Calculated properties

crystal  system  method  remark  E_sol, Sm from bixbyite Sm2O3, monoclinic HfO2 given off [eV per Sm]
a free-standing (001) film of 6 cation layers cut from monoclinic (P21/c) HfO2  2×1 cell, bare, doped with 2 Sm for Hf and 1 O vacancy per 53 Å² cell, dopants in the second cation layer  one-shot HSE06 on r²SCAN+rVV10 orbitals and geometries  not checked against measurements; includes a move of the O vacancy to the surface  0.399